Relaxed structures from a DFT study of interstitial S at the perfect 60° dislocation in Si (Fd-3m)

They can include metastable forms and reference structures, such as a clean host or a free molecule. Learned potentials proposed many of the starting structures, and made any amorphous part.

The defect in the dipole's cell (SSi576), relaxed in r2SCAN:
577
Lattice="18.2425 -18.9558 -1.0481 21.6862 18.9558 0.6063 0 0 15.3992" pbc="T T T"
Si 25.948 0.435 -0.254
Si 23.809 -0.404 -0.223
Si 22.091 -3.565 -0.054
Si 17.623 -2.761 -0.072
Si 19.825 -16.201 0.024
Si 22.11 -15.404 0.029
Si 20.04 -6.726 0.044
Si 22.25 -5.93 0.036
Si 15.474 -3.596 0.003
Si 24.295 -2.743 -0.045
Si 15.489 -15.43 0.079
Si 15.636 -13.079 0.147
Si 22.272 -13.036 0.074
Si 24.546 -12.277 0.109
Si 17.842 -12.25 0.095
Si 17.885 -9.891 0.11
Si 24.588 -9.883 0.101
Si 20.096 -9.088 0.08
Si 13.497 -6.828 0.148
Si 26.831 -6.66 0.105
Si 15.638 -5.948 0.086
Si 29.074 -3.321 0.107
Si 11.296 -3.178 0.145
Si 13.539 -9.145 0.181
Si 26.844 -9.085 0.156
Si 29.083 -5.774 0.165
Si 31.515 -2.662 0.315
Si 10.895 -0.929 0.331
Si 11.341 -9.874 0.353
Si 32.233 -0.37 0.422
Si 9.124 -6.139 0.489
Si 38.8 -0.423 0.55
Si 34.495 0.405 0.523
Si 6.909 -6.782 0.612
Si 9.14 -3.854 0.591
Si 34.957 2.736 0.743
Si 4.982 -2.742 0.763
Si 30.812 3.843 0.946
Si 33.029 6.777 0.896
Si 5.434 -0.41 0.974
Si 7.71 0.309 1.038
Si 1.151 0.411 0.993
Si 28.971 0.965 0.984
Si 30.816 6.132 1.024
Si 8.402 2.616 1.131
Si 28.624 3.214 1.238
Si 28.595 9.868 1.153
Si 10.844 3.284 1.334
Si 10.841 5.735 1.286
Si 13.095 6.624 1.346
Si 26.425 6.84 1.299
Si 13.085 9.047 1.299
Si 26.388 9.152 1.291
Si 24.449 3.579 1.441
Si 17.677 5.912 1.421
Si 24.292 5.935 1.375
Si 19.888 6.709 1.419
Si 19.833 9.073 1.393
Si 15.339 9.854 1.366
Si 22.044 9.877 1.371
Si 15.379 12.248 1.369
Si 22.088 12.237 1.396
Si 17.652 13.022 1.417
Si 24.295 13.065 1.354
Si 24.45 15.417 1.425
Si 15.624 2.723 1.483
Si 22.299 2.748 1.509
Si 17.832 3.546 1.5
Si 17.803 15.394 1.484
Si 20.099 16.191 1.492
Si 13.979 -0.458 1.669
Si 20.521 -0.417 1.697
Si 27.174 -0.301 1.691
Si 16.119 0.387 1.651
Si 22.689 0.403 1.686
Si 18.748 -3.572 1.87
Si 25.512 -3.511 1.909
Si 14.375 -2.808 1.924
Si 20.93 -2.764 1.851
Si 16.512 -16.225 1.995
Si 18.754 -15.398 1.959
Si 18.925 -13.037 2.011
Si 21.165 -12.242 1.999
Si 21.212 -9.874 2.004
Si 16.789 -9.101 2.04
Si 23.449 -9.091 2.015
Si 16.731 -6.747 2.011
Si 23.404 -6.711 1.972
Si 18.915 -5.932 1.962
Si 25.635 -5.9 2.003
Si 12.362 -3.906 2.048
Si 27.745 -2.633 1.955
Si 14.569 -12.268 2.081
Si 14.604 -9.929 2.102
Si 27.965 -9.939 2.099
Si 30.207 -6.649 2.115
Si 12.432 -6.188 2.127
Si 31.042 0.724 2.062
Si 32.493 -5.889 2.237
Si 10.236 -9.161 2.316
Si 32.568 -3.5 2.274
Si 10.227 -6.861 2.373
Si 34.931 -2.759 2.372
Si 35.465 -0.431 2.449
Si 37.753 0.391 2.487
Si 5.86 -5.962 2.558
Si 8.121 -2.95 2.55
Si 5.934 -3.636 2.653
Si 33.96 3.586 2.692
Si 10.847 -0.897 2.775
Si 31.762 2.865 2.801
Si 34.047 5.926 2.788
Si 2.2 -0.401 2.91
Si 4.484 0.405 2.944
Si 8.569 -0.669 2.959
Si 4.956 2.741 2.999
Si 29.725 6.823 2.999
Si 29.699 9.127 3.049
Si 7.301 3.459 3.059
Si 7.417 5.848 3.089
Si 27.614 3.777 3.237
Si 27.538 6.087 3.198
Si 9.707 6.586 3.188
Si 11.955 9.881 3.203
Si 25.312 9.922 3.229
Si 12.151 2.622 3.315
Si 14.286 5.873 3.294
Si 21.011 5.914 3.349
Si 16.52 6.691 3.334
Si 23.196 6.724 3.305
Si 16.477 9.071 3.302
Si 23.136 9.079 3.288
Si 18.716 9.86 3.319
Si 18.764 12.229 3.336
Si 25.342 12.251 3.263
Si 21.006 13.028 3.333
Si 18.997 2.746 3.445
Si 25.554 2.79 3.374
Si 14.398 3.491 3.372
Si 21.181 3.555 3.426
Si 21.182 15.389 3.398
Si 23.427 16.22 3.378
Si 12.693 0.304 3.497
Si 17.227 -0.424 3.621
Si 23.885 -0.401 3.625
Si 19.393 0.399 3.608
Si 26.041 0.463 3.603
Si 15.486 -3.603 3.849
Si 22.097 -3.56 3.797
Si 17.633 -2.768 3.788
Si 24.308 -2.747 3.811
Si 19.823 -16.197 3.87
Si 15.515 -15.359 3.938
Si 22.103 -15.4 3.875
Si 22.264 -13.038 3.922
Si 17.857 -12.226 3.947
Si 24.57 -9.901 3.95
Si 20.103 -9.079 3.929
Si 20.045 -6.718 3.892
Si 15.637 -5.958 3.942
Si 22.256 -5.926 3.886
Si 28.932 -3.475 3.938
Si 11.218 -2.997 3.857
Si 15.65 -13.026 3.996
Si 24.535 -12.286 3.955
Si 17.893 -9.875 3.96
Si 26.82 -9.121 4.004
Si 26.783 -6.718 3.952
Si 29.014 -5.87 4.007
Si 30.969 -0.449 4.023
Si 13.54 -9.184 4.061
Si 13.509 -6.873 4.054
Si 31.246 -2.778 4.124
Si 11.336 -9.91 4.207
Si 9.133 -6.095 4.324
Si 9.133 -3.797 4.414
Si 38.811 -0.428 4.385
Si 34.686 0.555 4.42
Si 6.919 -6.755 4.45
Si 5.011 -2.747 4.625
Si 34.988 2.86 4.623
Si 1.138 0.419 4.823
Si 30.841 3.749 4.806
Si 33.019 6.736 4.751
Si 5.54 -0.424 4.864
Si 30.818 6.054 4.881
Si 7.882 0.288 4.977
Si 8.435 2.623 4.993
Si 28.6 9.893 4.992
S 32.671 0.288 5.138
Si 28.745 2.903 5.051
Si 10.847 5.742 5.143
Si 26.449 6.826 5.132
Si 26.403 9.144 5.131
Si 10.858 3.294 5.194
Si 24.308 5.936 5.223
Si 13.097 6.631 5.199
Si 13.084 9.055 5.153
Si 19.834 9.071 5.244
Si 15.335 9.866 5.216
Si 22.047 9.874 5.221
Si 22.093 12.236 5.247
Si 15.374 12.263 5.218
Si 24.304 13.06 5.21
Si 29.292 0.62 5.319
Si 15.614 2.723 5.33
Si 17.829 3.539 5.349
Si 24.464 3.581 5.299
Si 17.674 5.907 5.271
Si 19.888 6.705 5.27
Si 17.65 13.022 5.26
Si 17.816 15.39 5.318
Si 24.469 15.415 5.285
Si 20.105 16.189 5.329
Si 22.315 2.747 5.362
Si 13.845 -0.504 5.491
Si 20.566 -0.414 5.545
Si 16.011 0.375 5.486
Si 22.737 0.404 5.529
Si 27.218 -0.364 5.556
Si 18.757 -3.573 5.726
Si 20.94 -2.764 5.705
Si 16.533 -16.214 5.837
Si 18.769 -15.394 5.811
Si 23.399 -6.719 5.829
Si 18.924 -5.933 5.814
Si 12.288 -3.739 5.811
Si 25.503 -3.538 5.779
Si 14.375 -2.813 5.76
Si 27.736 -2.684 5.83
Si 18.93 -13.034 5.863
Si 14.564 -12.288 5.946
Si 21.168 -12.242 5.853
Si 21.211 -9.875 5.857
Si 16.79 -9.101 5.893
Si 23.447 -9.096 5.869
Si 16.739 -6.744 5.864
Si 12.382 -6.064 5.941
Si 25.629 -5.918 5.861
Si 14.614 -9.957 5.967
Si 27.967 -9.928 5.951
Si 30.209 -6.627 5.965
Si 32.486 -5.824 6.062
Si 32.567 -3.405 6.077
Si 10.236 -9.152 6.154
Si 10.216 -6.847 6.21
Si 34.951 -2.715 6.169
Si 35.588 -0.405 6.32
Si 37.838 0.396 6.344
Si 5.877 -5.956 6.41
Si 8.182 -2.95 6.422
Si 5.978 -3.626 6.516
Si 33.898 3.578 6.604
Si 2.172 -0.395 6.736
Si 34.033 5.918 6.66
Si 4.441 0.416 6.75
Si 4.954 2.746 6.84
Si 31.646 2.994 6.834
Si 29.726 6.832 6.83
Si 8.769 -0.727 6.917
Si 7.301 3.476 6.9
Si 7.416 5.861 6.936
Si 29.696 9.136 6.879
Si 27.68 3.699 7.025
Si 27.562 6.025 7.007
Si 9.707 6.597 7.039
Si 14.283 5.867 7.146
Si 16.474 9.071 7.147
Si 23.144 9.079 7.136
Si 11.957 9.897 7.059
Si 25.329 9.905 7.076
Si 25.36 12.244 7.113
Si 30.559 0.924 7.235
Si 12.153 2.591 7.173
Si 25.59 2.779 7.216
Si 14.394 3.482 7.225
Si 21.019 5.913 7.196
Si 16.515 6.689 7.181
Si 23.205 6.723 7.152
Si 18.713 9.86 7.165
Si 18.759 12.23 7.18
Si 21.001 13.027 7.178
Si 21.173 15.388 7.24
Si 23.412 16.225 7.216
Si 19.001 2.747 7.292
Si 21.187 3.552 7.274
Si 17.224 -0.418 7.432
Si 12.752 0.277 7.419
Si 19.401 0.399 7.433
Si 23.903 -0.404 7.481
Si 26.064 0.453 7.451
Si 17.626 -2.759 7.63
Si 19.836 -16.197 7.724
Si 22.118 -15.401 7.73
Si 20.043 -6.722 7.747
Si 22.254 -5.927 7.741
Si 15.477 -3.592 7.703
Si 22.098 -3.561 7.655
Si 24.308 -2.75 7.67
Si 15.486 -15.421 7.779
Si 15.636 -13.072 7.849
Si 22.277 -13.034 7.775
Si 24.549 -12.274 7.81
Si 17.842 -12.245 7.796
Si 17.887 -9.887 7.811
Si 24.591 -9.88 7.803
Si 20.098 -9.085 7.781
Si 13.5 -6.819 7.849
Si 26.834 -6.657 7.807
Si 15.641 -5.943 7.787
Si 29.082 -3.313 7.812
Si 11.294 -3.179 7.843
Si 13.543 -9.133 7.884
Si 26.846 -9.081 7.858
Si 29.086 -5.766 7.866
Si 10.892 -0.93 8.028
Si 11.347 -9.858 8.056
Si 31.515 -2.608 8.05
Si 9.123 -6.143 8.185
Si 34.487 0.424 8.217
Si 6.907 -6.785 8.304
Si 9.139 -3.857 8.288
Si 38.849 -0.428 8.257
Si 32.193 -0.302 8.286
Si 4.985 -2.746 8.458
Si 34.955 2.747 8.462
Si 33.032 6.797 8.609
Si 5.435 -0.412 8.672
Si 7.71 0.309 8.738
Si 1.181 0.413 8.697
Si 30.778 4 8.743
Si 8.402 2.617 8.832
Si 30.799 6.256 8.786
Si 28.597 9.865 8.842
Si 28.671 3.153 9.05
Si 10.844 3.287 9.035
Si 10.842 5.739 8.988
Si 13.094 6.631 9.048
Si 26.47 6.76 8.969
Si 13.084 9.057 9.001
Si 26.411 9.093 8.972
Si 15.37 12.283 9.045
Si 24.297 13.067 9.043
Si 24.478 3.572 9.139
Si 17.678 5.913 9.115
Si 24.31 5.925 9.07
Si 19.89 6.709 9.112
Si 19.834 9.074 9.087
Si 15.334 9.878 9.054
Si 22.046 9.876 9.064
Si 22.09 12.236 9.09
Si 17.649 13.036 9.1
Si 17.804 15.409 9.145
Si 24.452 15.419 9.118
Si 29.242 0.934 9.187
Si 15.625 2.725 9.18
Si 22.324 2.743 9.207
Si 17.833 3.547 9.194
Si 20.107 16.194 9.175
Si 16.116 0.389 9.348
Si 13.977 -0.455 9.367
Si 20.557 -0.412 9.394
Si 27.283 -0.283 9.407
Si 22.742 0.4 9.382
Si 18.753 -3.566 9.572
Si 25.546 -3.497 9.624
Si 14.374 -2.804 9.622
Si 20.936 -2.761 9.555
Si 16.522 -16.234 9.683
Si 18.76 -15.398 9.656
Si 18.929 -13.037 9.709
Si 21.168 -12.237 9.699
Si 21.218 -9.869 9.705
Si 16.798 -9.09 9.742
Si 23.456 -9.081 9.717
Si 16.737 -6.738 9.712
Si 23.418 -6.7 9.676
Si 18.92 -5.925 9.663
Si 25.654 -5.883 9.709
Si 12.362 -3.9 9.748
Si 27.794 -2.613 9.677
Si 14.588 -12.246 9.785
Si 14.615 -9.912 9.804
Si 27.973 -9.925 9.801
Si 30.225 -6.622 9.818
Si 12.433 -6.181 9.827
Si 32.512 -5.875 9.935
Si 10.234 -9.148 10.019
Si 32.634 -3.488 9.968
Si 34.979 -2.752 10.045
Si 10.227 -6.85 10.074
Si 35.49 -0.419 10.138
Si 8.119 -2.951 10.249
Si 37.769 0.384 10.167
Si 31.321 0.705 10.232
Si 5.859 -5.964 10.254
Si 5.931 -3.637 10.351
Si 33.991 3.643 10.409
Si 10.844 -0.894 10.473
Si 31.794 2.982 10.526
Si 34.072 5.968 10.499
Si 2.211 -0.402 10.617
Si 4.492 0.404 10.648
Si 8.566 -0.67 10.659
Si 4.961 2.742 10.701
Si 29.692 6.9 10.739
Si 7.305 3.463 10.761
Si 7.422 5.854 10.791
Si 29.683 9.188 10.77
Si 27.536 6.078 10.929
Si 9.71 6.595 10.89
Si 11.96 9.9 10.907
Si 25.315 9.916 10.893
Si 25.342 12.248 10.944
Si 12.151 2.624 11.014
Si 27.614 3.761 11.024
Si 14.287 5.875 10.992
Si 21.012 5.916 11.04
Si 16.52 6.696 11.025
Si 23.198 6.724 10.994
Si 16.477 9.079 10.988
Si 23.137 9.079 10.98
Si 18.716 9.865 11.01
Si 18.762 12.236 11.022
Si 21.006 13.028 11.025
Si 18.998 2.749 11.137
Si 25.551 2.793 11.095
Si 14.398 3.493 11.07
Si 21.182 3.556 11.114
Si 21.179 15.389 11.089
Si 23.427 16.22 11.072
Si 12.691 0.306 11.195
Si 17.229 -0.422 11.311
Si 23.934 -0.391 11.337
Si 19.395 0.402 11.292
Si 26.106 0.479 11.313
Si 15.486 -3.598 11.547
Si 22.106 -3.555 11.499
Si 17.632 -2.765 11.485
Si 24.321 -2.74 11.514
Si 19.825 -16.198 11.568
Si 15.483 -15.425 11.624
Si 22.107 -15.395 11.575
Si 22.272 -13.03 11.621
Si 17.846 -12.248 11.645
Si 24.591 -9.876 11.65
Si 20.101 -9.084 11.629
Si 20.048 -6.719 11.591
Si 15.638 -5.951 11.642
Si 22.26 -5.922 11.586
Si 11.218 -2.992 11.558
Si 15.638 -13.07 11.688
Si 24.546 -12.268 11.655
Si 17.89 -9.887 11.659
Si 26.847 -9.078 11.705
Si 26.838 -6.652 11.656
Si 29.091 -5.764 11.715
Si 29.089 -3.311 11.662
Si 13.544 -9.173 11.762
Si 13.511 -6.864 11.753
Si 11.338 -9.889 11.909
Si 31.524 -2.641 11.894
Si 9.132 -6.088 12.027
Si 9.133 -3.791 12.115
Si 38.804 -0.43 12.08
Si 32.184 -0.33 12.072
Si 34.478 0.41 12.079
Si 6.913 -6.731 12.162
Si 5.007 -2.75 12.326
Si 34.946 2.746 12.296
Si 1.135 0.417 12.525
Si 30.816 3.816 12.508
Si 33.02 6.761 12.455
Si 5.54 -0.427 12.568
Si 30.805 6.111 12.591
Si 7.883 0.287 12.679
Si 8.436 2.623 12.693
Si 28.586 9.923 12.713
Si 10.849 5.744 12.842
Si 26.408 6.886 12.81
Si 26.382 9.191 12.818
Si 28.711 3.011 12.948
Si 10.86 3.295 12.894
Si 24.292 5.945 12.923
Si 13.099 6.632 12.898
Si 13.088 9.057 12.851
Si 19.832 9.076 12.937
Si 15.344 9.856 12.911
Si 22.046 9.877 12.915
Si 15.389 12.246 12.91
Si 22.089 12.239 12.943
Si 24.303 13.057 12.898
Si 15.614 2.724 13.025
Si 17.828 3.543 13.041
Si 24.439 3.587 13.003
Si 17.674 5.912 12.964
Si 19.887 6.709 12.962
Si 17.66 13.017 12.957
Si 17.828 15.384 13.01
Si 24.463 15.413 12.981
Si 20.111 16.185 13.027
Si 22.294 2.755 13.058
Si 13.845 -0.502 13.188
Si 20.552 -0.413 13.229
Si 16.012 0.377 13.179
Si 22.716 0.412 13.207
Si 27.229 -0.329 13.312
Si 18.756 -3.571 13.422
Si 20.937 -2.761 13.399
Si 16.522 -16.231 13.53
Si 18.761 -15.401 13.507
Si 23.41 -6.709 13.525
Si 18.926 -5.929 13.512
Si 12.289 -3.734 13.51
Si 25.531 -3.513 13.473
Si 14.376 -2.809 13.46
Si 27.776 -2.644 13.525
Si 18.928 -13.041 13.56
Si 14.596 -12.27 13.636
Si 21.167 -12.242 13.551
Si 21.214 -9.874 13.555
Si 27.972 -9.924 13.649
Si 16.799 -9.093 13.59
Si 23.452 -9.088 13.567
Si 16.743 -6.739 13.561
Si 12.383 -6.058 13.642
Si 25.644 -5.896 13.559
Si 14.628 -9.945 13.662
Si 30.224 -6.624 13.668
Si 32.516 -5.892 13.78
Si 32.642 -3.509 13.812
Si 10.237 -9.137 13.857
Si 10.217 -6.835 13.912
Si 34.984 -2.761 13.895
Si 35.509 -0.43 13.988
Si 37.78 0.384 14.019
Si 31.371 0.672 13.968
Si 29.072 0.9 13.982
Si 5.872 -5.946 14.122
Si 8.181 -2.947 14.124
Si 5.975 -3.619 14.222
Si 34 3.633 14.257
Si 34.074 5.959 14.347
Si 2.163 -0.398 14.439
Si 31.81 2.954 14.376
Si 4.435 0.415 14.452
Si 4.951 2.746 14.54
Si 29.708 6.856 14.539
Si 8.772 -0.726 14.619
Si 7.299 3.476 14.599
Si 7.418 5.862 14.634
Si 29.698 9.157 14.591
Si 27.557 3.919 14.746
Si 27.493 6.198 14.724
Si 9.707 6.599 14.737
Si 14.286 5.864 14.844
Si 16.478 9.065 14.847
Si 23.135 9.086 14.836
Si 11.96 9.897 14.756
Si 25.313 9.928 14.776
Si 25.351 12.26 14.813
Si 12.156 2.59 14.873
Si 25.559 2.793 14.92
Si 14.397 3.48 14.924
Si 21.008 5.918 14.895
Si 16.52 6.685 14.881
Si 23.192 6.732 14.852
Si 18.715 9.859 14.867
Si 18.76 12.229 14.885
Si 21.001 13.027 14.881
Si 21.166 15.389 14.948
Si 23.409 16.218 14.919
Si 18.989 2.749 14.99
Si 21.17 3.557 14.973
Si 17.217 -0.42 15.127
Si 12.757 0.277 15.119
Si 19.39 0.4 15.124
